r2SCAN predicts that orthorhombic Zn5Pd7Y [Imm2] has a density of states at the Fermi energy of 0.30 per eV per atom.
r2SCAN shifted to the HSE06 gap predicts that monoclinic ReRb2F7 [C2/c] has a n(0) of 1.53, a high-frequency dielectric constant of 2.35, an index of refraction at 589 nm of 1.55, a long-wavelength Δn of 0.034, a birefringence at a wavelength of 589 nm of 0.036 and an Abbe value of 62.
r2SCAN+rVV10 predicts that triclinic C20H22Cl2N2O6PdS2 [P-1] has a first-neighbor distance r(H–C) of 1.08 Å, a first-neighbor distance r(C–O) of 1.23 Å, a first-neighbor distance r(N–O) of 1.23 Å, a C–C nearest-neighbor distance of 1.38 Å, a first-neighbor distance r(C–S) of 1.78 Å and a first-neighbor distance r(Pd–C) of 2.13 Å.
r2SCAN gives beta-AlYbB4 a bare plasma frequency ω_pl of 3.22 eV, an rms Fermi velocity ⟨v_F²⟩^(1/2) of 3.60 ×10⁵ m/s, a ρ_0λ product of 19.0 ×10⁻¹⁶ Ω m², a minimum plasma frequency of 2.21 eV, a maximum plasma energy ħω_p of 4.42 eV and a resistivity–mean free path product along the best axis of 11.0 ×10⁻¹⁶ Ω m².
r2SCAN predicts that cubic ZnRu2Ge [Fm-3m] has a net magnetization of 0.084 T and a Fermi-level spin polarization of -16 %.
r2SCAN predicts that tetragonal Zn4Ag3Cu [P4/mmm] has a volume of 15 Å3/atom.
r2SCAN with spin–orbit coupling gives triclinic C12H16N2O3 [P-1] a hole-band spin splitting of 0.00 meV, an α (VB spin splitting) of 0.00 eV Å, an energy separation of the spin-split conduction bands of 0.00 meV and a spin-splitting parameter α of the conduction band of 0.00 eV Å.
r2SCAN+rVV10 gives TaSe4At [P-1] a Ta 5d PDOS per atom integrated over occupied states of 3.8, a Se 4p PDOS per atom integrated over occupied states of 4.1, a centre of gravity of the occupied Se 4p states with respect to the Fermi energy of -2.98 eV, an At 6p PDOS per atom integrated over occupied states of 5.2 and a centre of gravity of the occupied At 6p states with respect to the Fermi energy of -1.11 eV.
r2SCAN+U+rVV10 predicts that monoclinic MnLiI3 [C2/m] has a m*_DOS,h of 4.0 m0, an effective density of states in the valence band at 300 K of 2e+20 cm^-3 and an energy separation to the next valence band of the same spin of 0.00 eV.
r2SCAN predicts that orthorhombic In4RuSr [Pmma] has a shear modulus μ of 28.6 GPa, an E of 74.1 GPa, a Poisson's ratio of 0.30, a calculated density of 7.36 g cm⁻³, a bulk modulus under hydrostatic loading of 60.4 GPa and a universal anisotropy index A^U of 0.82.
r2SCAN+U gives PbYPuO6 [P-31c] a mean Bader effective charge Q_B of Pb of 1.53 e, a mean Bader effective charge Q_B of Y of 2.24 e, a mean Bader effective charge Q_B of Pu of 2.73 e and a mean Bader effective charge Q_B of O of -1.08 e.
r2SCAN predicts that tetragonal Pt2BaS3 [P4_12_12] has a shear modulus μ of 19.8 GPa, an E of 54.4 GPa, a Poisson's ratio of 0.37, a calculated density of 7.60 g cm⁻³, a bulk modulus under hydrostatic loading of 71.7 GPa and a universal anisotropy index A^U of 2.4.
r2SCAN shifted to the HSE06 gap gives monoclinic RhCoRbSe3 [P2_1/m] a principal refractive index at 589 nm (28° from a) of 2.76, a principal refractive index at 589 nm (axis inclined 55° to c) of 3.77 and a refractive index at 589 nm for light polarized at 14° to b of 3.87.
r2SCAN predicts that Ir-193 Mossbauer data on tetragonal IrCo [I4_1/amd] has an Ir Mössbauer isomer shift with respect to iridium metal of 0.75 mm/s.
r2SCAN predicts that orthorhombic AgPt3B [Imm2] has a ħω_p (intraband, unscreened) of 5.77 eV, a smallest principal Drude plasma energy ħω_p of 4.55 eV, an energy of the lowest-lying plasmon of 21.01 eV, a plasmonic figure of merit −ε′/ε″ at 633 nm of 0.36, a solar absorptivity of the opaque material of 37 % and a T_lum (film thickness 10 nm) of 27 %.
r2SCAN gives ZnSnTeO6 [P-31c] an electron effective mass m_n* (density of states) of 0.26 m0, a conduction-band effective DOS at 300 K of 3.3e+18 cm^-3, an energy difference between the first and second conduction bands of 1.99 eV, a valence-band hole effective mass of 4.5 m0, a m*_DOS,h of 13 m0 and an effective density of states in the valence band at 300 K of 1.2e+21 cm^-3.